DFT results

At the r2SCAN meta-GGA level, Sr3GeN3 (R-3) shows an electron effective mass of 0.96 m_0.
At the r2SCAN meta-GGA level, Hf2O5S2Tb2 (#139) shows an electron effective mass of 0.57 m_0.